Computed values

[GGA-PBEsol] TaV2MoO6 [R3, No. 146]: net magnetization = 0.31 μB/atom
[HSEsol] NbMoO5 [Amm2, No. 38], under an applied pressure of 6 GPa: net magnetization = 0.10 μB/atom